{"formula": "amorphous InGaO_x (In/Ga = 1/1)", "case": "O atom (bonded to 2 In and 2 Ga; 2.61 Å from the defect) at an O vacancy (charge 0; the missing O was bonded to 3 In and 1 Ga; nearest metals In at 1.6 Å, In at 2.0 Å, Ga at 2.4 Å, In at 2.4 Å and In at 3.7 Å)", "xc": "DFT (r2SCAN)", "remark": "not checked against measurements; a learned potential made the glass; with the core hole its sign may differ", "initial-state contribution to the O 1s binding energy shift from the average over O atoms in the defect-free film [eV]": 0.50, "initial-state oxygen 1s core-electron binding energy minus that of the same atom without the defect [eV]": 0.19}
{"formula": "bare, unpassivated (100) TiN", "case": "C atom (in C6H18N3Zr; bonded to 3 H and N; one of 6 alike) of the adsorbed product of the step Zr(NMe2)4 → Zr(NMe2)3* + NMe2*, 0.86 nm⁻² coverage", "xc": "RPBE ΔSCF on r2SCAN+rVV10 geometries", "remark": "not checked against measurements; the program warned about the relaxation's electronic state; the product may have lower forms; the hole is probably overscreened in this small cell", "core-level C 1s binding-energy shift (relative to C bonded to 3 H and N in gaseous Zr(NMe2)4, a mean over 8 such atoms, after adding the adsorbate-free surface's work function) [eV]": -1.71}
{"formula": "Al(Me-amd)(C2H5)2 adsorbed on Al-terminated θ-CuAl2(001)", "case": "Me-amd: N,N'-dimethylacetamidinate", "xc": "detailed balance with unit sticking on optB88-vdW//rev-vdW-DF2", "remark": "the same calculation in rev-vdW-DF2 missed its lab check on binding energies", "desorption rate constant at 200 °C, log10(k/s⁻¹)": 1.4}
{"formula": "dried amorphous SiO2, with strained, exposed Si and 1.4 free OH per nm²", "case": "reaction O-H* + WF6 → O-WF5* + HF (first ligand exchange), 1.45 nm² supercell", "xc": "r2SCAN+rVV10", "remark": "one patch of a glass that a learned potential made", "new W-O bond length in the product [Å]": 1.84}
{"formula": "H_i in a-In-Mg-O (In:Mg = 5:1)", "case": "145-atom model no. 6", "xc": "r2SCAN + transition-state theory", "remark": "a learned potential made the glass; the activation energy is too high, to judge by measurements on In-Ga-Zn oxides", "log10 of the defect diffusion coefficient in cm²/s for charge state +1 at 100 °C": -22.2, "log10 of the defect diffusion coefficient in cm²/s for charge state +1 at 200 °C": -17.9, "log10 of the defect diffusion coefficient in cm²/s for charge state +1 at 300 °C": -15.0, "log10 of the defect diffusion coefficient in cm²/s for charge state +1 at 400 °C": -13.0}
{"formula": "bare anatase TiO2(101)", "case": "O atom (in C9H21O3Ti; bonded to C and Ti, and to Ti of the surface; one of 2 alike) of the adsorbed product of the step Ti(OiPr)4 → Ti(OiPr)3* + OiPr*, coverage 0.86 per nm²", "xc": "HSE06 ΔSCF on r2SCAN+rVV10 geometries", "remark": "not checked against measurements; the product may have lower forms", "ΔBE of O 1s with respect to O bonded to C and Ti in isolated gas-phase titanium tetraisopropoxide [eV]": 0.75}
{"formula": "bare (010) surface of NiSi (space group Pnma, b < a and b < c)", "case": "surface Si atom (bonded to 4 Ni and Si, and to O of the adsorbate; level with the adsorbate-free surface's top heavy atom) beside intact adsorbed Si(OEt)4, 0.44 nm⁻² coverage", "xc": "PBEsol ΔSCF on r2SCAN+rVV10 geometries", "remark": "its lab check passed, but had no case like this; the thin slab distorts; the surface is metastable, as it has a lower form", "Si 2p3/2 binding energy (referenced to the Fermi level, calibrated to one measured line) [eV]": 100.25, "Si 2p3/2 CLS relative to the substrate component [eV]": 0.48}
{"formula": "bare Cu(100)", "case": "Cl atom (in Cl4W; bonded to W, and to Cu of the surface; one of 4 alike) of the adsorbed product of the step WCl5 → WCl4* + Cl*, coverage 0.99 per nm²", "xc": "PBEsol ΔSCF on r2SCAN+rVV10 geometries", "remark": "its lab check passed, but had no case like this; may be in another magnetic state; the product may have lower forms", "Cl 2p3/2 binding energy (referenced to the Fermi level, calibrated to one measured line) [eV]": 198.58}
{"formula": "GaAs(110) fully terminated with OH on the top Ga atoms and H on the top As atoms, one per atom", "case": "recoil ejection of AsH from the surface, 8.669 eV of recoil energy imparted along the outward normal to the entire AsH moiety, attached via 3 As–Ga bonds with its As lying 2.08 Å beneath the topmost atom, 1.35 nm² simulation cell, 0 K, single run", "xc": "r2SCAN molecular dynamics", "Δr_max of the slab atoms as the ejected AsH comes clear [Å]": 0.89}
{"formula": "interstitial Co in amorphous TiSi₂O₆", "case": "EF = (E_VBM + E_CBM)/2", "xc": "PBEsol on r2SCAN geometries", "remark": "not checked against measurements; a learned potential made the glass", "energetically favored charge state [e]": 2}
{"formula": "sapphire (alumina)", "case": "Tc_Al center, charge +2, spin 1, about C1 symmetry, nucleus: Al with 6 O at 1.84 to 1.96 Å, 3.32 Å from the atom with the most spin", "xc": "PBEsol on HSE06 geometries", "remark": "the isotropic part lacks core polarization", "²⁷Al isotropic hyperfine coupling constant [MHz]": 8.76, "b(²⁷Al) = (A∥ − A_iso)/2 [MHz]": 1.17}
{"formula": "the gas-phase protolysis WCl2F3 + HF → WClF4 + HCl", "xc": "PBE0-D3(BJ)//ωB97X-D3(BJ)", "remark": "the same calculation in ωB97M-V missed its lab check on activation energies; the saddle lies below the separated products; strong spin-orbit coupling is left out", "ΔH‡ (298 K, doublet path, vs. separated reactants) [kJ mol⁻¹]": -20.2}